Relaxed structures from a DFT study of Cl on O's site next to Si on Zr's site in ZrO2 (P21/c); on the O site with 3 Zr at a mean 2.09 Å

They can include metastable forms, forms that only their symmetry keeps from distorting, and reference structures, such as a clean host or a free molecule. Many lattices were held, and may come from another functional. Learned potentials proposed many of the starting structures, and made any amorphous part.

A supercell with the defect (1 Cl, 95 O, 1 Si and 47 Zr atoms, net moment 1 μB), relaxed in HSE06:
144
Lattice="-4.2917 -10.4497 -5.2508 4.2917 -10.4497 5.2508 -11.1685 5.2249 5.2802" pbc="T T T"
Zr -3.387 -10.31 -3.784
O -4.933 -9.135 -2.854
O -4.478 -6.582 -2.506
O -4.525 -11.812 -2.38
O -2.625 -9.576 -1.859
O -7.745 -9.523 -1.864
O -2.624 -4.359 -1.877
O -2.578 -14.763 -1.841
Zr -6.064 -10.671 -1.494
Zr -6.027 -5.447 -1.489
Zr -8.941 -8.05 -1.088
Zr -3.791 -8.076 -1.125
Zr -3.784 -13.305 -1.041
O -2.11 -17.351 -0.762
O -2.084 -12.164 -0.764
O -2.09 -6.949 -0.793
O -7.263 -12.128 -0.748
O -12.451 -6.882 -0.744
O -7.247 -6.949 -0.75
O -5.368 -14.419 -0.09
O -0.184 -14.428 -0.128
O -5.354 -9.18 -0.14
O -0.231 -9.178 -0.138
O -10.515 -9.15 -0.12
O -10.563 -3.955 -0.11
O -0.251 -4.001 -0.085
O -5.593 -3.953 -0.012
O -10.079 -6.49 0.136
O -4.925 -11.726 0.187
O -4.9 -6.527 0.155
O -3.064 -3.524 0.737
O -3.024 -13.981 0.815
O -8.179 -8.752 0.804
O -3.016 -8.754 0.779
O -13.43 -3.521 0.78
O -8.263 -3.461 0.839
Zr -1.379 -18.038 1.124
Zr -6.484 -12.829 1.135
Zr -1.317 -12.826 1.115
Zr -11.636 -7.625 1.112
Zr -6.483 -7.597 1.123
Zr -1.328 -7.614 1.105
Zr -11.662 -2.387 1.105
Zr -6.515 -2.37 1.141
Zr -1.289 -2.462 1.269
Zr 0.921 -15.464 1.522
Zr -9.383 -10.224 1.544
Zr -4.233 -10.22 1.539
Zr 0.925 -10.191 1.467
Zr -9.405 -4.995 1.542
Zr -4.242 -5.003 1.535
Zr 0.935 -5.017 1.517
Zr -4.231 0.195 1.523
Zr -4.247 -15.454 1.559
O -2.564 -16.635 1.881
O -7.692 -11.353 1.876
O -2.541 -11.352 1.85
O -12.815 -6.13 1.877
O -7.691 -6.111 1.858
O -2.526 -6.135 1.853
O -2.547 -0.964 1.873
O -7.718 -0.85 1.85
O -0.732 -14.373 2.47
O -5.816 -14.333 2.518
O -10.947 -9.109 2.518
O -5.799 -9.105 2.521
O -0.552 -9.123 2.513
O -10.978 -3.863 2.516
O -5.798 -3.869 2.544
O -5.79 1.345 2.493
O -0.623 -3.921 2.562
O -0.212 -11.816 2.731
O -5.367 -17.015 2.763
O -10.501 -11.797 2.753
O -5.359 -11.787 2.79
O -10.498 -6.565 2.775
O -5.363 -6.554 2.791
O -0.191 -6.583 2.761
O -10.538 -1.294 2.767
O -5.369 -1.323 2.756
O 1.937 -9.435 3.288
O -3.492 -14.774 3.434
O -8.6 -14.719 3.36
O -3.448 -9.521 3.414
O -8.639 -4.314 3.431
O -3.431 -4.286 3.397
O -8.645 0.969 3.429
O -8.627 -9.547 3.458
Zr -6.923 -15.896 3.743
Zr -12.047 -10.672 3.749
Zr -1.761 -10.689 3.735
Zr -1.754 -5.47 3.749
Zr -12.079 -5.447 3.745
Zr -6.928 -5.421 3.745
Zr -6.944 -0.156 3.714
Zr -6.917 -10.669 3.765
Zr -12.106 -0.202 3.762
Zr -9.822 -13.31 4.145
Zr 0.548 -8.084 4.136
Zr -9.849 -2.804 4.14
Zr -4.666 -2.82 4.143
Zr 0.261 -13.453 4.17
Zr -4.676 -13.285 4.175
Cl 2.344 -11.997 4.248
Zr -4.678 -8.064 4.174
Zr -9.812 -8.045 4.173
Zr -9.9 2.484 4.239
O -8.135 -1.666 4.44
O -8.129 -12.172 4.478
O -2.974 -12.153 4.477
O -8.11 -6.922 4.495
O -2.977 -6.916 4.487
O -11.339 -14.762 4.784
O -1.055 -9.184 5.111
O -6.22 -3.939 5.12
O -6.253 -9.155 5.168
O -10.953 -11.792 5.396
O -5.816 -11.701 5.407
O -0.65 -11.728 5.38
O -10.905 -6.483 5.4
O -5.778 -6.5 5.449
O -0.612 -6.517 5.384
O -10.937 -1.285 5.408
O -5.792 -1.235 5.369
O -10.804 3.679 5.722
O 1.291 -8.8 5.982
O -3.889 -8.742 6.033
O -3.889 -3.514 6.021
O -9.082 -3.45 5.993
O -9.006 1.647 6.033
O -9.077 -8.647 6.117
Zr -2.178 -7.629 6.35
Zr -7.369 -2.328 6.29
Zr -7.375 -7.546 6.41
Zr -5.124 -10.178 6.821
Zr -5.056 -4.997 6.76
O -8.371 -5.828 7.042
O -8.546 -11.333 7.074
O -3.413 -6.157 7.112
O -8.548 -0.908 7.122
O -6.723 -3.838 7.666
O -6.664 -8.964 7.805
O -6.354 -6.276 8.197
Si -7.668 -5.003 8.505
